Computed values

With ωB97X-D3(BJ), we obtain for gaseous W(CO)4(py)⁻ (doublet, anion of: tetracarbonyl(pyridine)tungsten) a Hirshfeld charge on the W atom of 0.13 e, a least positive Hirshfeld charge on one carbonyl ligand of -0.23 e, a most positive Hirshfeld charge on one carbonyl ligand of -0.13 e, a Hirshfeld charge on the pyridine ligand of -0.41 e, a Hirshfeld spin population on the W atom of 0.09 and a Hirshfeld spin population on each carbonyl ligand of 0.01.